First-principles data

compound  space group  functional  atomic volume [A^3/atom]
magnesium tin arsenide (MgSn<sub>2</sub>As<sub>2</sub>)  No. 166  r2SCAN meta-GGA  24.1